Relaxed structures from a DFT study of an O vacancy near the interface of SiO2 on the polar faces of Al0.25Ga0.75N

They can include metastable forms and reference structures, such as a clean host or a free molecule. Learned potentials proposed many of the starting structures, and made any amorphous part.

A reaction's end (Al20Ga59H7N75O72Si33, charge +1), relaxed in r2SCAN:
266
Lattice="11.4786 0 0 -0.4415 11.4701 0 0.8757 -0.6175 24.9292" pbc="T T T"
N 2.259 8.838 0.433
N 8.453 7.192 0.484
N 4.583 11.07 0.574
N 9.374 4.167 0.665
N 6.209 4.898 0.737
N 3.26 5.718 0.712
N 0.126 6.449 0.707
N 5.381 7.938 0.68
N 1.839 0.414 0.845
N 0.998 3.395 0.837
N 10.719 9.571 0.824
N 7.747 10.321 0.807
N 10.335 1.134 0.91
N 7.192 1.908 0.851
N 4.099 2.701 0.947
Ga 10.259 7.722 1.231
Ga 4.055 9.307 1.214
Ga 6.758 0.089 1.337
Ga 3.704 0.854 1.305
Ga 11.121 4.699 1.343
Ga 7.997 5.41 1.25
Ga 1.891 7.035 1.271
Ga 7.175 8.524 1.311
Al 1.016 10.069 1.276
Al 0.556 1.656 1.447
Ga 8.978 2.399 1.394
Ga 2.75 3.976 1.424
Al 4.984 6.176 1.373
Al 9.445 10.857 1.423
Ga 5.877 3.172 1.494
N 8.003 5.457 3.232
N 10.242 7.729 3.203
N 7.124 8.493 3.25
N 4.072 9.234 3.212
N 1.067 9.99 3.19
N 6.742 0.094 3.285
N 3.691 0.861 3.275
N 0.593 1.65 3.309
N 8.942 2.414 3.334
N 11.138 4.697 3.28
N 4.974 6.225 3.271
N 1.941 7.021 3.25
N 9.408 10.801 3.293
N 5.878 3.213 3.403
N 2.774 4.005 3.354
Ga 1.915 0.335 3.872
Ga 10.29 1.131 3.919
Ga 4.09 2.661 3.938
Ga 0.999 3.441 3.942
Ga 9.359 4.216 3.92
Al 6.287 4.983 3.916
Al 3.231 5.755 3.906
Ga 0.132 6.489 3.87
Ga 8.482 7.23 3.886
Al 5.389 7.995 3.862
Al 2.349 8.769 3.878
Ga 10.748 9.511 3.856
Ga 7.626 10.282 3.91
Ga 4.54 11.029 3.909
Ga 7.178 1.88 3.958
N 1.907 0.347 5.817
N 6.295 4.981 5.811
N 3.202 5.766 5.808
N 0.157 6.46 5.843
N 8.491 7.254 5.836
N 5.383 8.035 5.773
N 2.373 8.747 5.804
N 10.743 9.521 5.804
N 10.286 1.122 5.851
N 7.161 1.846 5.893
N 4.084 2.658 5.877
N 0.965 3.454 5.871
N 9.412 4.223 5.864
N 7.59 10.317 5.863
N 4.568 11.015 5.875
Ga 8.95 2.407 6.449
Ga 2.753 3.968 6.45
Al 11.153 4.706 6.447
Al 1.898 6.992 6.42
Ga 10.271 7.748 6.446
Al 4.111 9.263 6.447
Ga 1.026 10.038 6.447
Ga 9.397 10.792 6.435
Al 6.734 0.096 6.475
Ga 3.671 0.85 6.468
Ga 0.583 1.633 6.459
Ga 5.868 3.194 6.482
Ga 8.05 5.471 6.509
Ga 4.981 6.255 6.5
Ga 7.144 8.514 6.489
N 11.156 4.679 8.333
N 1.903 6.973 8.326
N 6.731 0.115 8.371
N 3.646 0.895 8.426
N 0.618 1.59 8.403
N 8.949 2.395 8.37
N 5.839 3.232 8.438
N 2.786 3.928 8.387
N 10.245 7.771 8.393
N 4.149 9.237 8.365
N 1.036 10.099 8.421
N 9.402 10.781 8.371
N 8.01 5.45 8.461
N 5.034 6.253 8.498
N 7.106 8.487 8.456
Al 4.092 2.685 8.937
Ga 0.092 6.473 8.939
Ga 2.357 8.767 8.92
Al 1.926 0.385 9.016
Ga 10.28 1.113 8.964
Ga 7.182 1.913 9.019
Ga 1.007 3.404 9.024
Ga 9.39 4.174 9.015
Ga 3.248 5.693 9.032
Ga 10.73 9.54 9.038
Ga 7.624 10.289 8.994
Ga 4.536 11.048 9.021
Al 6.298 4.955 9.125
Ga 8.485 7.244 9.098
Al 5.397 8.015 9.151
N 4.063 2.73 10.781
N 10.278 1.128 10.872
N 9.412 4.111 10.931
N 0.13 6.499 10.865
N 2.331 8.707 10.879
N 7.659 10.295 10.914
N 1.956 0.401 10.973
N 7.235 1.915 10.971
N 0.975 3.322 10.97
N 3.18 5.732 11.025
N 8.51 7.244 11.042
N 10.767 9.576 11.037
N 4.51 11.028 11.009
N 6.303 4.931 11.083
N 5.322 8.082 11.148
Al 1.849 6.963 11.2
Ga 1.098 10.065 11.44
Ga 6.765 0.119 11.527
Ga 3.773 0.994 11.471
Al 0.526 1.561 11.545
Ga 11.18 4.68 11.508
Ga 9.395 10.842 11.515
Al 8.997 2.375 11.552
Ga 5.803 3.087 11.573
Ga 2.727 3.896 11.655
Ga 8.142 5.411 11.665
Ga 10.298 7.742 11.734
Ga 7.197 8.543 11.685
Al 3.93 9.346 11.694
Ga 4.965 6.213 11.78
O 5.098 1.995 13.036
O 11.715 1.005 13.175
H 2.773 3.767 13.175
H 10.521 7.867 13.246
O 2.851 9.716 13.182
O 6.928 -0.099 13.298
O 9.285 2.142 13.25
O 11.392 5.123 13.256
O 8.693 5.278 13.387
O 7.549 8.905 13.456
O 5.03 5.966 13.603
O 9.103 11.044 13.696
Si 10.291 1.097 13.94
Si 7.53 10.405 14.027
Si 10.089 5.223 14.182
Si 5.238 2.241 14.644
O 3.32 7.616 14.637
Si 3.137 9.205 14.721
O 6.421 3.373 14.818
Si 4.201 6.288 14.94
O 4.534 9.9 15.064
O 3.764 2.665 15.175
O 10.157 3.984 15.223
O 3.045 5.182 15.25
O 10.13 6.524 15.196
O 5.632 0.969 15.544
O 10.617 1.443 15.491
O 7.037 10.508 15.58
O 1.17 3.207 15.66
Si 2.708 3.702 15.806
O 2.007 9.434 15.896
Si 5.481 10.899 15.899
Si 11.083 2.934 15.993
O 7.805 5.523 15.955
Si 7.162 4.007 16.114
O 5.122 6.527 16.299
Si 8.991 6.619 16.315
O 8.677 8.217 16.58
O 11.017 9.506 16.704
O 8.166 2.94 16.806
O 5.963 4.22 17.199
Si 1.072 9.318 17.217
O 2.956 3.769 17.392
Si 9.537 9.324 17.402
O 5.04 10.628 17.42
O 10.678 3.061 17.576
Si 5.637 5.74 17.646
O 8.702 10.684 17.707
O 9.528 6.148 17.782
Si 9.138 2.925 18.113
O 1.521 10.462 18.288
O 6.954 6.252 18.498
Si 3.145 4.659 18.695
O 4.402 5.678 18.685
O 1.857 5.702 18.807
O 9.03 1.546 18.934
Si 8.453 5.745 18.931
Si 1.504 7.293 18.949
O 9.995 8.85 18.897
Si 5.466 -0.374 18.959
Si 8.567 0.009 19.033
O 4.569 0.98 19.127
O 8.651 4.14 19.105
O 6.994 -0.013 19.275
Si 1.75 -0.32 19.77
O 3.359 3.526 19.819
O 4.503 9.8 19.813
O 2.137 1.24 19.867
O 2.573 7.987 19.912
Si 3.611 1.934 20.056
H 11.717 5.725 20.124
O 11.577 6.683 20.229
Si 10.071 9.823 20.211
O 11.251 10.909 20.164
O 8.896 6.512 20.292
O 8.734 10.696 20.329
Si 3.313 9.209 20.733
O 2.219 10.392 20.863
Si 10.149 7.096 21.108
O 10.308 8.675 21.318
O 4.319 1.953 21.499
O 5.725 -0.244 22.081
O 3.621 8.63 22.21
Si 5.21 1.185 22.592
O 10.07 6.424 22.579
O 5.33 4.197 23.221
O 11.452 4.295 23.244
O 1.532 7.304 23.211
O 6.12 8.649 23.154
O 2.73 4.698 23.326
O 6.424 1.942 23.358
O 10.179 1.933 23.351
O 8.753 4.117 23.364
O 7.364 6.272 23.39
O 8.165 -0.558 23.535
O 1.512 0.87 23.462
O 4.641 6.615 23.53
O 8.742 8.34 23.484
Si 2.677 8.372 23.54
Ga 5.976 10.39 23.523
O 2.004 9.865 23.634
O 10.297 10.367 23.566
O 4.085 0.691 23.723
Ga 6.994 3.72 23.727
Ga 1.177 5.567 23.704
Si 8.913 6.754 23.692
Si 10.184 3.474 23.78
Si 4.178 5.075 23.842
Si 6.108 7.248 23.836
Ga 11.247 0.602 23.866
Si 2.685 -0.05 24.015
Si 8.831 9.864 23.967
H 1.906 2.768 24.741
H 11.541 9.043 24.731
H 8.027 1.265 24.754
H 5.062 2.128 24.863

A reaction's end (Al20Ga59H7N75O72Si33, charge +1), relaxed in r2SCAN:
266
Lattice="11.4786 0 0 -0.4415 11.4701 0 0.8757 -0.6175 24.9292" pbc="T T T"
N 2.303 8.841 0.433
N 8.497 7.184 0.476
N 4.617 11.079 0.586
N 9.406 4.163 0.677
N 6.244 4.901 0.738
N 3.292 5.718 0.72
N 0.162 6.452 0.706
N 5.423 7.938 0.682
N 1.882 0.418 0.836
N 1.035 3.396 0.84
N 10.766 9.577 0.824
N 7.781 10.332 0.828
N 10.371 1.138 0.919
N 7.226 1.909 0.859
N 4.139 2.701 0.958
Ga 10.295 7.723 1.229
Ga 4.097 9.308 1.219
Ga 3.742 0.857 1.327
Ga 11.156 4.702 1.342
Ga 8.034 5.414 1.253
Ga 1.922 7.035 1.275
Ga 7.222 8.521 1.305
Al 1.06 10.07 1.286
Ga 6.793 0.094 1.356
Ga 9.013 2.4 1.406
Ga 2.786 3.975 1.433
Al 5.02 6.177 1.377
Al 9.485 10.86 1.428
Al 0.593 1.657 1.451
Ga 5.915 3.177 1.499
N 8.035 5.456 3.239
N 10.275 7.729 3.205
N 4.106 9.233 3.217
N 1.103 9.99 3.195
N 6.774 0.093 3.3
N 3.723 0.859 3.289
N 0.626 1.647 3.313
N 8.974 2.41 3.346
N 11.17 4.695 3.283
N 5.006 6.224 3.275
N 1.972 7.02 3.255
N 7.16 8.491 3.251
N 9.444 10.799 3.3
N 5.91 3.212 3.41
N 2.806 4.002 3.362
Ga 1.946 0.334 3.884
Ga 10.323 1.128 3.93
Ga 4.122 2.661 3.95
Ga 1.028 3.439 3.949
Ga 9.391 4.215 3.926
Al 6.32 4.982 3.922
Al 3.261 5.754 3.911
Ga 0.162 6.487 3.876
Ga 8.515 7.229 3.892
Al 5.424 7.994 3.865
Al 2.382 8.766 3.885
Ga 10.78 9.508 3.863
Ga 7.662 10.279 3.917
Ga 4.573 11.026 3.922
Ga 7.21 1.879 3.97
N 1.934 0.344 5.826
N 6.323 4.978 5.817
N 3.229 5.761 5.813
N 0.183 6.455 5.85
N 8.522 7.25 5.845
N 5.412 8.031 5.777
N 2.402 8.743 5.811
N 10.772 9.517 5.811
N 10.316 1.115 5.864
N 7.188 1.841 5.904
N 4.111 2.653 5.888
N 0.99 3.447 5.879
N 9.439 4.218 5.872
N 7.621 10.313 5.874
N 4.595 11.011 5.886
Al 1.923 6.987 6.425
Al 6.762 0.09 6.486
Ga 3.695 0.843 6.482
Ga 0.612 1.626 6.476
Ga 8.978 2.402 6.458
Ga 5.895 3.19 6.49
Ga 2.776 3.963 6.458
Al 11.179 4.7 6.456
Ga 8.078 5.468 6.517
Ga 5.008 6.251 6.502
Ga 10.301 7.746 6.46
Ga 7.174 8.509 6.497
Al 4.139 9.258 6.454
Ga 1.053 10.034 6.457
Ga 9.428 10.784 6.452
N 11.178 4.669 8.343
N 1.924 6.962 8.33
N 6.754 0.106 8.384
N 3.665 0.884 8.441
N 0.644 1.578 8.421
N 8.971 2.386 8.379
N 5.86 3.226 8.445
N 2.803 3.92 8.396
N 10.274 7.77 8.41
N 4.175 9.231 8.371
N 1.062 10.094 8.424
N 9.433 10.768 8.392
N 8.032 5.445 8.471
N 5.056 6.247 8.499
N 7.13 8.481 8.466
Al 4.11 2.676 8.941
Ga 0.113 6.463 8.948
Ga 2.376 8.762 8.922
Ga 10.304 1.105 8.976
Ga 7.202 1.907 9.025
Ga 1.024 3.392 9.042
Ga 9.411 4.166 9.024
Ga 3.271 5.685 9.034
Ga 7.651 10.281 9.006
Ga 4.555 11.041 9.03
Al 1.947 0.368 9.053
Al 6.315 4.95 9.129
Ga 8.511 7.24 9.107
Ga 10.775 9.535 9.074
Al 5.419 8.006 9.152
N 4.075 2.724 10.781
N 10.291 1.119 10.885
N 9.422 4.102 10.939
N 0.15 6.485 10.877
N 2.355 8.688 10.862
N 7.681 10.287 10.93
N 1.974 0.384 11.009
N 7.244 1.908 10.979
N 0.981 3.306 10.992
N 3.2 5.719 11.028
N 4.519 11.016 11.029
N 6.307 4.926 11.089
N 8.531 7.239 11.053
N 10.819 9.572 11.079
Al 1.872 6.952 11.186
N 5.337 8.07 11.156
Ga 6.782 0.11 11.534
Ga 3.785 0.995 11.494
Ga 11.188 4.671 11.526
Ga 9.426 10.827 11.514
Al 0.537 1.537 11.576
Al 9.007 2.366 11.563
Ga 5.811 3.079 11.57
Ga 1.165 10.045 11.592
Ga 2.739 3.888 11.652
Ga 8.146 5.403 11.659
Ga 10.325 7.736 11.747
Ga 7.214 8.533 11.696
Al 3.937 9.324 11.653
Ga 4.975 6.203 11.8
O 5.071 1.979 13.032
O 2.589 9.727 13.142
O 11.687 0.952 13.196
H 2.78 3.778 13.172
O 6.915 -0.086 13.308
O 9.28 2.123 13.26
O 11.335 5.13 13.275
H 10.531 7.852 13.262
O 8.626 5.244 13.394
O 7.513 8.899 13.472
O 5.023 5.979 13.636
O 9.062 11.029 13.788
Si 10.266 1.072 13.971
Si 7.484 10.395 14.054
Si 10.023 5.228 14.187
Si 5.168 2.255 14.638
O 3.303 7.655 14.551
Si 2.969 9.22 14.681
O 6.315 3.414 14.828
Si 4.146 6.318 14.938
O 4.334 10.027 14.91
O 3.678 2.673 15.126
O 10.093 4.005 15.241
O 2.976 5.217 15.215
O 10.024 6.546 15.179
O 10.595 1.461 15.511
O 5.574 1.002 15.563
O 6.878 10.448 15.576
O 1.11 3.255 15.684
Si 2.653 3.732 15.773
Si 5.333 10.9 15.832
O 7.672 5.576 15.941
O 1.897 9.339 15.911
Si 11.023 2.96 16.01
Si 7.06 4.053 16.118
Si 8.876 6.654 16.288
O 4.988 6.558 16.363
O 8.546 8.248 16.542
O 10.913 9.453 16.691
O 8.088 2.999 16.782
O 5.872 4.254 17.228
Si 0.954 9.238 17.239
O 2.982 3.786 17.345
O 4.82 10.557 17.328
Si 9.421 9.342 17.368
O 10.601 3.087 17.585
O 8.632 10.742 17.621
Si 5.547 5.762 17.695
O 9.42 6.185 17.748
Si 9.052 2.975 18.097
O 1.398 10.45 18.245
O 6.861 6.278 18.551
Si 3.021 4.615 18.69
Si 5.333 -0.353 18.833
O 1.745 5.648 18.759
O 4.288 5.688 18.765
Si 8.453 0.052 18.933
O 8.903 1.589 18.892
Si 8.399 5.785 18.945
O 9.809 8.883 18.88
O 4.464 1.011 18.995
Si 1.223 7.175 19.015
O 6.867 -0.004 19.086
O 8.553 4.174 19.09
H 3.498 7.09 19.495
O 2.789 7.746 19.75
Si 1.612 -0.45 19.767
O 3.187 3.447 19.788
O 4.375 9.879 19.79
Si 3.562 1.88 20.049
O 2.159 1.036 20.051
O 11.092 10.923 20.123
O 11.61 7.014 20.218
Si 9.881 9.857 20.191
O 8.927 6.516 20.282
O 8.561 10.762 20.26
Si 3.285 9.133 20.698
O 1.925 9.967 20.748
Si 10.195 7.17 21.054
O 10.044 8.756 21.338
O 4.418 1.952 21.407
O 5.706 -0.258 22.114
O 3.64 8.521 22.129
O 10.127 6.488 22.547
Si 5.252 1.212 22.572
O 5.348 4.179 23.237
O 1.558 7.338 23.235
O 6.101 8.657 23.162
O 6.49 1.952 23.315
O 11.487 4.298 23.27
O 2.758 4.726 23.322
O 10.204 1.935 23.364
O 8.795 4.143 23.375
O 7.395 6.269 23.374
O 8.2 -0.562 23.534
O 1.532 0.842 23.453
O 4.681 6.611 23.538
Si 2.744 8.364 23.536
Ga 6.011 10.401 23.542
O 8.719 8.332 23.551
O 2.191 9.903 23.57
O 10.331 10.355 23.598
O 4.093 0.814 23.703
Ga 7.032 3.733 23.723
Ga 1.195 5.589 23.692
Si 8.96 6.744 23.666
Si 10.218 3.478 23.791
Si 6.151 7.251 23.839
Ga 11.27 0.599 23.876
Si 4.206 5.076 23.854
Si 2.746 -0.017 24.012
Si 8.86 9.861 23.987
H 1.943 2.775 24.744
H 11.579 9.045 24.731
H 8.066 1.266 24.762
H 5.08 2.122 24.873

A reaction's end (Al20Ga59H7N75O72Si33, charge +1), relaxed in r2SCAN:
266
Lattice="11.4786 0 0 -0.4415 11.4701 0 0.8757 -0.6175 24.9292" pbc="T T T"
N 2.234 8.835 0.423
N 8.412 7.2 0.513
N 4.561 11.055 0.582
N 9.336 4.157 0.667
N 6.18 4.889 0.74
N 3.23 5.706 0.717
N 0.089 6.439 0.683
N 5.35 7.926 0.687
N 1.815 0.398 0.836
N 0.971 3.385 0.832
N 10.698 9.562 0.818
N 7.722 10.314 0.807
N 10.313 1.126 0.909
N 7.165 1.898 0.854
N 4.072 2.694 0.953
Ga 7.966 5.404 1.249
Ga 1.852 7.022 1.246
Ga 10.231 7.712 1.219
Ga 4.025 9.293 1.21
Ga 6.736 0.082 1.335
Ga 3.68 0.845 1.296
Ga 11.09 4.692 1.32
Ga 7.141 8.522 1.319
Al 0.992 10.056 1.274
Al 0.533 1.647 1.438
Ga 8.952 2.39 1.386
Ga 2.719 3.967 1.423
Al 4.955 6.164 1.373
Al 9.423 10.848 1.413
Ga 5.851 3.164 1.492
N 7.974 5.448 3.232
N 1.913 7.012 3.237
N 10.216 7.722 3.197
N 4.045 9.226 3.211
N 1.042 9.983 3.187
N 6.716 0.09 3.284
N 3.665 0.854 3.271
N 0.57 1.643 3.303
N 8.915 2.408 3.33
N 11.11 4.689 3.268
N 4.947 6.216 3.271
N 7.095 8.489 3.255
N 9.383 10.794 3.286
N 5.851 3.206 3.403
N 2.748 3.997 3.354
Ga 10.719 9.501 3.841
Ga 1.891 0.329 3.861
Ga 10.263 1.127 3.902
Ga 4.064 2.656 3.932
Ga 0.971 3.438 3.93
Ga 9.333 4.211 3.91
Al 6.261 4.975 3.913
Al 3.203 5.748 3.896
Ga 0.106 6.48 3.853
Ga 8.455 7.221 3.874
Al 5.361 7.985 3.856
Al 2.322 8.757 3.864
Ga 7.601 10.278 3.899
Ga 4.515 11.022 3.898
Ga 7.152 1.877 3.952
N 1.881 0.344 5.812
N 10.257 1.122 5.838
N 6.27 4.974 5.809
N 3.179 5.757 5.801
N 0.133 6.452 5.83
N 8.464 7.243 5.826
N 5.358 8.025 5.767
N 2.347 8.737 5.793
N 10.713 9.514 5.791
N 7.135 1.847 5.889
N 4.062 2.655 5.874
N 0.942 3.453 5.864
N 9.386 4.22 5.86
N 7.563 10.314 5.852
N 4.543 11.012 5.868
Ga 0.552 1.635 6.435
Ga 8.922 2.407 6.442
Ga 2.73 3.962 6.445
Al 11.126 4.701 6.437
Al 1.872 6.98 6.403
Ga 10.244 7.735 6.422
Al 4.087 9.256 6.423
Ga 0.998 10.027 6.417
Ga 9.368 10.792 6.409
Al 6.712 0.097 6.459
Ga 3.65 0.85 6.452
Ga 5.843 3.192 6.485
Ga 8.021 5.464 6.508
Ga 4.957 6.244 6.492
Ga 7.124 8.508 6.468
N 11.131 4.674 8.326
N 1.881 6.958 8.312
N 4.13 9.23 8.339
N 9.372 10.788 8.345
N 6.712 0.123 8.355
N 3.623 0.896 8.42
N 0.585 1.597 8.379
N 8.92 2.398 8.366
N 5.814 3.235 8.449
N 2.77 3.922 8.39
N 10.216 7.755 8.369
N 7.093 8.485 8.432
N 1.003 10.086 8.396
N 7.978 5.442 8.467
N 5.013 6.242 8.493
Al 1.887 0.382 8.947
Ga 10.25 1.117 8.945
Al 4.076 2.687 8.95
Ga 0.067 6.468 8.924
Ga 2.337 8.753 8.875
Ga 7.156 1.921 9.027
Ga 0.987 3.406 9.012
Ga 9.365 4.175 9.015
Ga 3.23 5.688 9.031
Ga 10.679 9.527 8.983
Ga 7.598 10.29 8.967
Ga 4.524 11.041 8.976
Ga 8.459 7.235 9.087
Al 5.389 8.006 9.113
Al 6.271 4.952 9.154
N 4.052 2.706 10.812
N 2.309 8.706 10.838
N 1.9 0.382 10.896
N 10.256 1.135 10.856
N 9.393 4.117 10.934
N 11.585 6.499 10.85
N 7.633 10.306 10.885
N 7.213 1.931 10.981
N 0.967 3.325 10.958
N 3.162 5.73 11.031
N 8.489 7.239 11.033
N 10.706 9.562 10.978
N 4.499 11.021 10.968
N 6.268 4.938 11.143
N 5.332 8.08 11.076
Al 1.827 6.961 11.182
Ga 3.702 0.94 11.328
Ga 1.028 10.043 11.266
Ga 6.744 0.129 11.505
Al 0.508 1.567 11.503
Ga 11.165 4.68 11.505
Ga 9.368 10.851 11.484
Al 8.981 2.383 11.554
Al 3.96 9.311 11.61
Ga 5.78 3.08 11.661
Ga 2.71 3.891 11.679
Ga 8.131 5.415 11.695
Ga 10.271 7.737 11.715
Ga 7.185 8.552 11.653
Ga 4.935 6.257 11.797
O 11.76 1.02 13.142
O 3.075 9.554 13.135
O 5.138 2.149 13.189
O 9.332 2.181 13.25
H 2.777 3.767 13.201
O 11.433 5.12 13.247
H 10.521 7.89 13.221
O 6.952 -0.044 13.276
O 8.75 5.314 13.403
O 7.56 8.95 13.414
O 4.891 6.412 13.631
O 9.143 11.076 13.632
Si 10.342 1.126 13.911
Si 7.566 10.452 13.974
Si 10.148 5.237 14.198
Si 3.265 9.363 14.714
Si 5.311 2.37 14.788
O 6.489 3.513 14.894
Si 4.185 6.476 15.076
O 4.591 10.139 15.085
O 10.229 3.999 15.247
O 3.091 5.277 15.212
O 10.232 6.541 15.207
O 3.269 7.836 15.182
O 3.877 2.801 15.446
O 10.716 1.447 15.463
O 1.947 10.031 15.53
O 7.159 10.582 15.54
O 5.777 1.096 15.686
O 1.249 3.223 15.703
Si 2.742 3.859 15.919
Si 11.153 2.944 16.014
O 7.923 5.582 16.005
Si 5.636 11.005 15.952
Si 7.259 4.083 16.195
O 5.228 6.558 16.356
Si 9.122 6.658 16.356
O 10.91 9.951 16.458
O 8.83 8.276 16.561
Si 0.953 10.245 16.712
O 8.244 2.965 16.832
O 6.088 4.29 17.303
Si 9.572 9.457 17.367
O 2.761 4.182 17.489
O 5.336 10.524 17.456
O 10.732 2.983 17.596
Si 5.756 5.816 17.724
O 9.648 6.208 17.821
O 8.655 10.72 17.752
O 1.493 10.766 18.086
Si 9.191 2.923 18.155
H 1.054 6.723 18.273
O 7.094 6.332 18.541
O 4.529 5.754 18.765
O 10.287 8.998 18.751
Si 3.43 4.566 18.889
O 8.991 1.556 18.996
Si 8.587 5.788 18.981
Si 5.198 10.798 19.039
Si 8.631 -0.007 19.146
O 8.746 4.171 19.111
O 4.66 0.599 19.197
O 4.108 3.217 19.405
O 7.096 -0.212 19.511
Si 1.879 -0.25 19.724
Si 1.513 6.561 19.661
O 4.64 9.447 19.774
O 2.305 1.293 19.853
O 2.294 5.157 19.868
Si 3.879 1.759 19.999
O 2.493 7.821 19.953
Si 10.271 9.794 20.191
O 11.425 10.924 20.193
O 9.031 6.525 20.344
O 8.944 10.679 20.349
O 11.711 6.44 20.648
O 2.4 10.321 20.617
Si 3.346 9.001 20.663
Si 10.319 7.006 21.201
O 10.424 8.624 21.267
O 4.404 1.911 21.498
O 5.702 -0.298 22.106
O 3.602 8.572 22.201
Si 5.236 1.142 22.626
O 10.092 6.428 22.707
O 5.287 4.13 23.247
O 1.496 7.307 23.234
O 6.086 8.616 23.157
O 11.444 4.226 23.266
O 2.696 4.688 23.336
O 6.444 1.898 23.393
O 10.13 1.896 23.37
O 8.722 4.082 23.353
O 7.349 6.251 23.412
O 8.142 -0.564 23.538
O 1.496 0.863 23.456
O 4.634 6.57 23.526
O 8.697 8.345 23.472
Si 2.652 8.366 23.526
Ga 5.964 10.348 23.543
O 2.008 9.874 23.579
O 10.284 10.35 23.573
O 4.073 0.697 23.736
Ga 6.973 3.697 23.73
Ga 1.125 5.554 23.653
Si 8.885 6.769 23.722
Si 10.149 3.445 23.777
Si 4.147 5.044 23.846
Si 6.086 7.218 23.843
Ga 11.232 0.589 23.861
Si 2.673 -0.053 24.007
Si 8.811 9.861 23.963
H 1.882 2.766 24.735
H 11.521 9.03 24.725
H 7.995 1.257 24.758
H 5.028 2.129 24.87
